First-principles data

DFT-HSE06 predicts that TiWSiO7 (P2_1) has a computed least direct gap of 4.52 eV. DFT-r2SCAN predicts that TlAgMgCdSe4 (I-4) has a formation energy of -0.67 eV per atom. r2SCAN+rVV10 gives Ni4GaGeSi2 (Pm) a bulk modulus of 169 GPa. DFT-r2SCAN gives TaW2MoTcO15 (P-1) a volume of 14.0 Å³ per atom. r2SCAN+rVV10 predicts that Sr3Ni4 (C2/m) (remark: the magnetic order is undecided) has a magnetic moment of 0.13 μB per atom. DFT-r2SCAN gives MgZr2Cu2(310) (P4/mbm) a surface energy of 1.67 J/m². DFT-r2SCAN gives Li13Zn11N12 (P3m1) a formation energy of -0.39 eV per atom. DFT-r2SCAN predicts that La31SnO32Se8S16 (Pmm2) has a magnetic moment of 0.00 μB per atom. the study of adsorption in HSE06+D4 (starting from r2SCAN's structures) gives bismuth oxide(10-1) (C2) (slab: large) an adsorption energy of OH by HSE06+D4 of 1.61 eV. DFT-r2SCAN predicts that the (10-10) surface of Au2Zn (P-3m1) has a work function of 4.58 eV. DFT-r2SCAN predicts that Pd2AlSi (P2_1) has a volume of 14.1 Å³ per atom. DFT-r2SCAN predicts that RhBe (Pm-3m) has a bulk modulus of 226 GPa.